1. CrAl5 (space group P-62m): SevenNet-0 (machine-learned potential) cell volume per atom 15 Å3/atom
2. YPd2Al (space group P63/mmc), +1% biaxial strain parallel to (0001): r²SCAN-L cell volume per atom 19 Å3/atom
3. Hg5S2Se2Te (space group C2/m): PBEsol cell volume per atom 23 Å3/atom
4. IrAl3 (space group P63/mmc): PBEsol cell volume per atom 15 Å3/atom
5. Sn3SeTe2 (space group P-3m1), uniaxial [0001] strain of +0.5%: PBEsol cell volume per atom 29 Å3/atom
6. SrAg3Al2 (space group P6/mmm), uniaxial [0001] strain of +3%: r²SCAN+rVV10 cell volume per atom 21 Å3/atom
7. TlInCl6 (space group C2), -3.6% biaxial strain parallel to (001): rev-vdW-DF2 cell volume per atom 26 Å3/atom
8. Sc4Co2NiZn (space group R-3m), uniaxial [1-100] strain of +1.5%: MACE-MPA-0 (machine-learned potential) cell volume per atom 16 Å3/atom
9. TaV2C2 (space group P63/mmc): PBEsol cell volume per atom 11 Å3/atom
10. VTi2Si2C5 (space group P3m1), +1.5% biaxial strain parallel to (11-20): PBEsol cell volume per atom 12 Å3/atom
11. Mn2PdAuSb2 (space group P-4m2): PBEsol cell volume per atom 20 Å3/atom
12. Zn4Cu3 (space group I4/mmm), uniaxial [110] strain of +3%: r2SCAN cell volume per atom 13 Å3/atom
13. LiSc2BiO6 (space group R3): PBEsol cell volume per atom 12 Å3/atom
14. Ni3PdInBi (space group P-6m2): LDA cell volume per atom 15 Å3/atom
15. ZrSnSe2S2 (space group P-4), +2.4% biaxial strain parallel to (110): vdW-DF-C09 cell volume per atom 28 Å3/atom
16. Ba2TiSnO6 (space group Pmm2): rigid-ion Morse (force field) (remark: doubtful) cell volume per atom 13 Å3/atom